First-principles data

We ran r2SCAN+rVV10 on the magnesium cadmium telluride MgCdTe2 (P-4m2, #115) and found that its density is 4.79 g/cm³, its energy above competing phases is 3 meV/atom and its cohesive energy is 2.81 eV/atom.

We ran r²SCAN on intermetallic Ti4Zn3Ga (Pmmm, #47) and found that its magnetic moment is 0.00 μB per atom.

We ran r²SCAN on the manganese zinc nitride Mn2ZnN (Cmcm, #63) and found that its volume is 11.8 Å³ per atom.

When Mn on Ti's site in Pb4TiO6 (Cc) is calculated with r2SCAN, against HSE06's band edges, the defect's donor level, below the conduction-band bottom is 1.70 eV, the defect's acceptor level, above the valence-band top is 1.62 eV, the defect's deepest level, from the nearer band edge is 1.62 eV, the peak of the defect's emission is 0.39 eV and the defect's classical barrier to capture is 0.03 eV.

When Ce3B2N4 (Immm, #71) is calculated with r²SCAN, the computed band gap is 0.00 eV.

When the hafnium tantalum carbide Hf2TaC2 (C2/c, #15) is calculated with r²SCAN, the shear modulus is 139 GPa and the Young's modulus is 340 GPa.

When a (10-12)-oriented surface of vanadium indium nitride V2InN (P6_3/mmc, #194) is calculated with r²SCAN, the surface energy is 1.63 J/m².

We ran r²SCAN on the (001) surface of MnTaNbO6 (P21212) and found that its surface energy is 1.06 J/m².

We ran the study of a defect (r2SCAN, against HSE06's band edges, with one trapped carrier's self-interaction removed) on neodymium on the zirconium site (Nd_{Zr}) in zirconium tin oxide ZrSnO4 (Cmmm, #65) and found that its defect's formation energy in mid-gap, under the growth that favours it is 1.97 eV.

We ran derived from a search for surface states (r2SCAN) on ZnBeGe2N4 (I-4, #82) (remark: may differ on a face or cut of like energy) and found that its share of the crystal's semilocal gap that the face keeps is 75 %.

When the magnesium vanadium oxide Mg2V4O9 (C2/c, #15) is calculated with r²SCAN (remark: 32% if the elements aren't told apart), the share of the equilibrium shape on its main form of face is 22 %.

When BaCaTi2O6 (I4mm) is calculated with r²SCAN, the volume is 12.5 Å³ per atom.